{"compound": "trigonal PtS6Zr2", "space_group": "#162", "system": "under biaxial strain of +2% in the (0001) plane", "method": "rev-vdW-DF2", "optical absorption threshold at 10 per micron [eV]": 1.454, "reflectivity R(λ = 589 nm) [%]": 39.17, "RI at 589 nm": 3.379, "optical constant k at λ = 589 nm": 1.745, "RI at 193 nm": 1.846, "optical constant k at λ = 193 nm": 1.627}
{"compound": "Mg3Nb2O8", "space_group": "C2/m", "system": "-2% uniaxial strain along [100]", "method": "r²SCAN", "optical absorption threshold at 10 per micron [eV]": 5.277, "reflectivity R(λ = 589 nm) [%]": 11.43, "RI at 589 nm": 2.021, "optical constant k at λ = 589 nm": 0.000, "RI at 193 nm": 2.300, "optical constant k at λ = 193 nm": 1.051}
{"compound": "epsilon-bismuth sesquioxide", "space_group": "#56", "method": "GW (G₀W₀@r²SCAN)", "optical absorption threshold at 10 per micron [eV]": 4.126, "reflectivity R(λ = 589 nm) [%]": 15.85, "RI at 589 nm": 2.323, "optical constant k at λ = 589 nm": 0.000, "RI at 193 nm": 2.462, "optical constant k at λ = 193 nm": 1.533, "experiment": "Bi2O3 (monoclinic, P21/c): refractive index = 2.45 (at 589 nm, only one index listed)"}
{"compound": "trigonal Al2MgO6Sn", "space_group": "#164", "method": "LAK", "optical absorption threshold at 10 per micron [eV]": 5.654, "reflectivity R(λ = 589 nm) [%]": 8.369, "RI at 589 nm": 1.813, "optical constant k at λ = 589 nm": 0.040, "RI at 193 nm": 1.929, "optical constant k at λ = 193 nm": 0.241}
{"compound": "tetragonal BaO6SnTi2", "space_group": "#123", "method": "PBEsol", "optical absorption threshold at 10 per micron [eV]": 2.544, "reflectivity R(λ = 589 nm) [%]": 28.00, "RI at 589 nm": 3.244, "optical constant k at λ = 589 nm": 0.098, "RI at 193 nm": 1.766, "optical constant k at λ = 193 nm": 1.556}
{"compound": "cubic GeO3Zr", "space_group": "#221", "method": "TM", "optical absorption threshold at 10 per micron [eV]": 2.475, "reflectivity R(λ = 589 nm) [%]": 30.70, "RI at 589 nm": 3.462, "optical constant k at λ = 589 nm": 0.270, "RI at 193 nm": 1.445, "optical constant k at λ = 193 nm": 1.536}
{"compound": "trigonal As2CaCu2Mg", "space_group": "#164", "method": "r²SCAN", "optical absorption threshold at 10 per micron [eV]": 1.423, "reflectivity R(λ = 589 nm) [%]": 44.38, "RI at 589 nm": 4.520, "optical constant k at λ = 589 nm": 1.426, "RI at 193 nm": 1.651, "optical constant k at λ = 193 nm": 2.057}
{"compound": "trigonal Hf2S4Se2Sn", "space_group": "#156", "system": "+1.5% (0001) biaxial strain, out-of-plane dimension fixed", "method": "r²SCANh", "optical absorption threshold at 10 per micron [eV]": 2.679, "reflectivity R(λ = 589 nm) [%]": 26.33, "RI at 589 nm": 3.108, "optical constant k at λ = 589 nm": 0.002, "RI at 193 nm": 2.489, "optical constant k at λ = 193 nm": 1.696}
{"compound": "tetragonal ordered MgS0.8Te0.2", "space_group": "#82", "method": "HSEsol", "optical absorption threshold at 10 per micron [eV]": 4.552, "reflectivity R(λ = 589 nm) [%]": 13.34, "RI at 589 nm": 2.151, "optical constant k at λ = 589 nm": 0.000, "RI at 193 nm": 2.695, "optical constant k at λ = 193 nm": 1.684}
{"compound": "trigonal As2BaO8Ti", "space_group": "#147", "method": "r²SCAN", "optical absorption threshold at 10 per micron [eV]": 3.803, "reflectivity R(λ = 589 nm) [%]": 11.54, "RI at 589 nm": 2.029, "optical constant k at λ = 589 nm": 0.000, "RI at 193 nm": 2.177, "optical constant k at λ = 193 nm": 0.771}
{"compound": "γ-trisilicon tetranitride", "space_group": "#227", "system": "under biaxial strain of +1.5% in the (111) plane", "method": "r²SCAN", "optical absorption threshold at 10 per micron [eV]": 6.286, "reflectivity R(λ = 589 nm) [%]": 14.71, "RI at 589 nm": 2.244, "optical constant k at λ = 589 nm": 0.000, "RI at 193 nm": 2.843, "optical constant k at λ = 193 nm": 0.191, "experiment": "unstrained Si3N4 (amorphous): refractive index = 2.05 (298 K)"}
{"compound": "tetragonal La2O5Se2Ti2", "space_group": "#139", "system": "same cell size and shape as La2Hf2O5Se2", "method": "PBEsol", "optical absorption threshold at 10 per micron [eV]": 2.204, "reflectivity R(λ = 589 nm) [%]": 27.91, "RI at 589 nm": 3.193, "optical constant k at λ = 589 nm": 0.370, "RI at 193 nm": 2.054, "optical constant k at λ = 193 nm": 1.434}
{"compound": "orthorhombic AgPS3", "space_group": "#71", "method": "revPBE0", "optical absorption threshold at 10 per micron [eV]": 4.404, "reflectivity R(λ = 589 nm) [%]": 13.74, "RI at 589 nm": 2.178, "optical constant k at λ = 589 nm": 0.000, "RI at 193 nm": 2.542, "optical constant k at λ = 193 nm": 0.874}
{"compound": "magnesium aluminium oxide spinel", "space_group": "#227", "system": "[111] axis strained uniaxially by -0.75%", "method": "PBEsol", "remark": "doubtful: the k-mesh, or the interpolation on it, may be too coarse", "optical absorption threshold at 10 per micron [eV]": 5.796}
{"compound": "cubic C2N4Si", "space_group": "#224", "system": "+3.6% (111) biaxial strain, out-of-plane dimension fixed", "method": "evGW@r²SCAN", "optical absorption threshold at 10 per micron [eV]": 8.331, "reflectivity R(λ = 589 nm) [%]": 3.727, "RI at 589 nm": 1.478, "optical constant k at λ = 589 nm": 0.000, "RI at 193 nm": 1.675, "optical constant k at λ = 193 nm": 0.000}
{"compound": "Ga3AlN2P2", "space_group": "Pm", "method": "SCAN+rVV10", "optical absorption threshold at 10 per micron [eV]": 2.762, "reflectivity R(λ = 589 nm) [%]": 26.74, "RI at 589 nm": 3.134, "optical constant k at λ = 589 nm": 0.149, "RI at 193 nm": 2.261, "optical constant k at λ = 193 nm": 2.531}
{"compound": "monoclinic CCuNO", "space_group": "#6", "method": "r²SCAN50", "optical absorption threshold at 10 per micron [eV]": 5.628, "reflectivity R(λ = 589 nm) [%]": 12.74, "RI at 589 nm": 2.110, "optical constant k at λ = 589 nm": 0.000, "RI at 193 nm": 3.068, "optical constant k at λ = 193 nm": 0.623}
{"compound": "tetragonal BBN", "space_group": "#139", "method": "r²SCAN+D3(BJ)", "optical absorption threshold at 10 per micron [eV]": 3.550, "reflectivity R(λ = 589 nm) [%]": 19.62, "RI at 589 nm": 2.590, "optical constant k at λ = 589 nm": 0.000, "RI at 193 nm": 1.826, "optical constant k at λ = 193 nm": 1.669}
{"compound": "tetragonal Cu2MoSe4", "space_group": "#121", "system": "applied [100]–[001] shear of +2.4%", "method": "HSE06", "optical absorption threshold at 10 per micron [eV]": 2.137, "reflectivity R(λ = 589 nm) [%]": 36.93, "RI at 589 nm": 4.062, "optical constant k at λ = 589 nm": 0.369, "RI at 193 nm": 1.648, "optical constant k at λ = 193 nm": 1.545}
{"compound": "tetragonal Ba2GeO6Ti", "space_group": "#123", "method": "r²SCAN", "optical absorption threshold at 10 per micron [eV]": 3.351, "reflectivity R(λ = 589 nm) [%]": 17.57, "RI at 589 nm": 2.443, "optical constant k at λ = 589 nm": 0.000, "RI at 193 nm": 2.054, "optical constant k at λ = 193 nm": 0.523}
{"compound": "monoclinic O8Se3Te", "space_group": "#6", "system": "[010] axis strained uniaxially by +2%", "method": "HSE06+D3(BJ)", "optical absorption threshold at 10 per micron [eV]": 5.137, "reflectivity R(λ = 589 nm) [%]": 12.35, "RI at 589 nm": 2.084, "optical constant k at λ = 589 nm": 0.000, "RI at 193 nm": 2.473, "optical constant k at λ = 193 nm": 1.271}
{"compound": "tetragonal LiNa2SbSe4", "space_group": "#82", "system": "same cell size and shape as Na2LiPSe4", "method": "TASK", "optical absorption threshold at 10 per micron [eV]": 2.916, "reflectivity R(λ = 589 nm) [%]": 17.20, "RI at 589 nm": 2.417, "optical constant k at λ = 589 nm": 0.003, "RI at 193 nm": 1.806, "optical constant k at λ = 193 nm": 1.732}
{"compound": "trigonal Hf2S5SeZr", "space_group": "#156", "method": "MN15-L", "optical absorption threshold at 10 per micron [eV]": 2.186, "reflectivity R(λ = 589 nm) [%]": 34.08, "RI at 589 nm": 3.780, "optical constant k at λ = 589 nm": 0.298, "RI at 193 nm": 2.432, "optical constant k at λ = 193 nm": 1.648}
{"compound": "La3Cu3Sb4", "space_group": "I-43d", "system": "-0.75% biaxial strain in the (110) plane", "method": "HSE06", "optical absorption threshold at 10 per micron [eV]": 1.393, "reflectivity R(λ = 589 nm) [%]": 52.93, "RI at 589 nm": 4.486, "optical constant k at λ = 589 nm": 2.833, "RI at 193 nm": 1.217, "optical constant k at λ = 193 nm": 2.287}
{"compound": "Sr3WO6", "space_group": "C2/m", "method": "LAK", "optical absorption threshold at 10 per micron [eV]": 4.217, "reflectivity R(λ = 589 nm) [%]": 12.72, "RI at 589 nm": 2.109, "optical constant k at λ = 589 nm": 0.000, "RI at 193 nm": 1.732, "optical constant k at λ = 193 nm": 0.615}
{"compound": "orthorhombic AsGa3InSb3", "space_group": "#38", "method": "r²SCAN+D3(BJ)", "optical absorption threshold at 10 per micron [eV]": 1.599, "reflectivity R(λ = 589 nm) [%]": 41.84, "RI at 589 nm": 4.251, "RI at 193 nm": 0.893, "optical constant k at λ = 193 nm": 2.414}
{"compound": "cubic CaO6Pb2Zr", "space_group": "#216", "system": "same cell size and shape as CaTiPb2O6", "method": "PBEsol", "optical absorption threshold at 10 per micron [eV]": 3.876, "reflectivity R(λ = 589 nm) [%]": 19.10, "RI at 589 nm": 2.553, "optical constant k at λ = 589 nm": 0.000, "RI at 193 nm": 2.150, "optical constant k at λ = 193 nm": 1.516}
{"compound": "trigonal NaO8ScW2", "space_group": "#164", "system": "same cell size and shape as NaAlW2O8", "method": "PBEsol", "optical absorption threshold at 10 per micron [eV]": 4.365, "reflectivity R(λ = 589 nm) [%]": 13.38, "RI at 589 nm": 2.153, "optical constant k at λ = 589 nm": 0.000, "RI at 193 nm": 1.973, "optical constant k at λ = 193 nm": 1.105}
{"compound": "triclinic MgO8Sb4", "space_group": "#2", "method": "HSE06", "optical absorption threshold at 10 per micron [eV]": 3.304, "reflectivity R(λ = 589 nm) [%]": 15.66, "RI at 589 nm": 2.310, "optical constant k at λ = 589 nm": 0.000, "RI at 193 nm": 2.361, "optical constant k at λ = 193 nm": 1.198}
{"compound": "cubic H6Rb3Rh", "space_group": "#225", "system": "at a pressure of 3 GPa", "method": "r²SCAN", "optical absorption threshold at 10 per micron [eV]": 4.593, "reflectivity R(λ = 589 nm) [%]": 10.96, "RI at 589 nm": 1.990, "optical constant k at λ = 589 nm": 0.000, "RI at 193 nm": 1.329, "optical constant k at λ = 193 nm": 1.366}
{"compound": "BaGeAs2O8", "space_group": "C2/m", "method": "HSE12", "optical absorption threshold at 10 per micron [eV]": 6.811, "reflectivity R(λ = 589 nm) [%]": 7.041, "RI at 589 nm": 1.722, "optical constant k at λ = 589 nm": 0.000, "RI at 193 nm": 2.011, "optical constant k at λ = 193 nm": 0.055}
{"compound": "Hf2TeSH2Br2", "space_group": "Pm", "method": "GW (G₀W₀@r²SCAN)", "optical absorption threshold at 10 per micron [eV]": 3.010, "reflectivity R(λ = 589 nm) [%]": 22.89, "RI at 589 nm": 2.834, "optical constant k at λ = 589 nm": 0.000, "RI at 193 nm": 2.418, "optical constant k at λ = 193 nm": 1.870}